Calculated properties

When orthorhombic indium vanadate (+1.5% equibiaxial strain in (100), other strain components zero) is calculated with LDA, the theoretical smallest direct gap is 3.034 eV. We ran r²SCAN on K2Li2SSe (space group P4mm) and found that its theoretical smallest direct gap is 3.501 eV.